Calculated properties

* intermetallic Rh2Ir3Pt2 in Cmmm, no. 65: r2SCAN interband ε_2 at 3 eV 15, interband ε_2 at 5 eV 5.3
* intermetallic La2CoInGa in P4/mmm, no. 123: r2SCAN interband ε_2 at 0.5 eV 76, interband ε_2 at 0.75 eV 54, interband ε_2 at 1 eV 44, interband ε_2 at 1.25 eV 36, interband ε_2 at 1.5 eV 25, interband ε_2 at 2 eV 16
* CaIrGe in P21/c: r2SCAN interband ε_2 at 0.5 eV 44, interband ε_2 at 0.75 eV 39, interband ε_2 at 1 eV 31, interband ε_2 at 1.25 eV 21, interband ε_2 at 1.5 eV 17, interband ε_2 at 2 eV 14
* intermetallic PtCu2Zn in P4/mmm, no. 123: r2SCAN interband ε_2 at 3 eV 10, interband ε_2 at 5 eV 6.3
* HfZr2Ir3 in Immm: r2SCAN interband ε_2 at 0.5 eV 53, interband ε_2 at 0.75 eV 47, interband ε_2 at 1 eV 25, interband ε_2 at 1.25 eV 23, interband ε_2 at 1.5 eV 24, interband ε_2 at 2 eV 25
* PrOs2B2 in Fddd: r2SCAN interband ε_2 at 0.5 eV 39, interband ε_2 at 0.75 eV 23, interband ε_2 at 1 eV 21, interband ε_2 at 1.25 eV 19, interband ε_2 at 1.5 eV 21, interband ε_2 at 2 eV 23
* MgTiPdZn in F-43m: r2SCAN interband ε_2 at 3 eV 9.3, interband ε_2 at 5 eV 13
* Ca2Ag4InAl3 in P-4m2: r2SCAN interband ε_2 at 0.5 eV 96, interband ε_2 at 0.75 eV 45, interband ε_2 at 1 eV 22, interband ε_2 at 1.25 eV 19, interband ε_2 at 1.5 eV 15, interband ε_2 at 2 eV 13
* intermetallic ZrNb4Mn5 in P4/mmm, no. 123: r2SCAN interband ε_2 at 0.5 eV 54, interband ε_2 at 0.75 eV 42, interband ε_2 at 1 eV 36, interband ε_2 at 1.25 eV 36, interband ε_2 at 1.5 eV 36, interband ε_2 at 2 eV 30
* intermetallic ZrZn11Ga in C2/m, no. 12: r2SCAN interband ε_2 at 3 eV 29, interband ε_2 at 5 eV 5.1
* intermetallic La2ScAu4Al3 in P-4m2, no. 115: r2SCAN interband ε_2 at 3 eV 8.4, interband ε_2 at 5 eV 8.5
* Lu2ReC2 in Pnma: r2SCAN interband ε_2 at 0.5 eV 23, interband ε_2 at 0.75 eV 17, interband ε_2 at 1 eV 16, interband ε_2 at 1.25 eV 14, interband ε_2 at 1.5 eV 18, interband ε_2 at 2 eV 15
* Nb4ZnC3 (niobium zinc carbide) in P6_3/mmc, no. 194: r2SCAN interband ε_2 at 3 eV 17, interband ε_2 at 5 eV 9.4
* intermetallic YPd3Ga2 in P6/mmm, no. 191: r2SCAN interband ε_2 at 3 eV 9.5, interband ε_2 at 5 eV 5.7
* intermetallic Ca2Ir2ZnIn3 in Cm, no. 8: r2SCAN interband ε_2 at 0.5 eV 57, interband ε_2 at 0.75 eV 41, interband ε_2 at 1 eV 27, interband ε_2 at 1.25 eV 22, interband ε_2 at 1.5 eV 17, interband ε_2 at 2 eV 16
* La2MgP2 in P4/mbm: r2SCAN interband ε_2 at 3 eV 9.7, interband ε_2 at 5 eV 8.6
* TiRuAs (titanium ruthenium arsenide) in P-62m, no. 189: r2SCAN interband ε_2 at 3 eV 19, interband ε_2 at 5 eV 8.8
* intermetallic Ga3Al in I4/mmm, no. 139: r2SCAN interband ε_2 at 0.5 eV 165, interband ε_2 at 0.75 eV 99, interband ε_2 at 1 eV 78, interband ε_2 at 1.25 eV 54, interband ε_2 at 1.5 eV 43, interband ε_2 at 2 eV 15
* BaPuO2 (barium plutonium oxide) in R-3m, no. 166: r2SCAN+U interband ε_2 at 3 eV 2.3, interband ε_2 at 5 eV 1.8
* intermetallic Y6Ga2Al in Immm, no. 71: r2SCAN interband ε_2 at 3 eV 9.8, interband ε_2 at 5 eV 6.7
* Ba2RhSb in Amm2: r2SCAN+rVV10 interband ε_2 at 0.5 eV 6.2, interband ε_2 at 0.75 eV 5.6, interband ε_2 at 1 eV 5.8, interband ε_2 at 1.25 eV 12, interband ε_2 at 1.5 eV 19, interband ε_2 at 2 eV 14
* ScNbRh2 in P4/mmm: r2SCAN interband ε_2 at 0.5 eV 40, interband ε_2 at 0.75 eV 34, interband ε_2 at 1 eV 36, interband ε_2 at 1.25 eV 35, interband ε_2 at 1.5 eV 28, interband ε_2 at 2 eV 23
* intermetallic TiCo6Al in P4/mmm, no. 123: r2SCAN interband ε_2 at 3 eV 17, interband ε_2 at 5 eV 8.0
* intermetallic Hf6MoIn5 in Cmmm, no. 65: r2SCAN interband ε_2 at 3 eV 17, interband ε_2 at 5 eV 11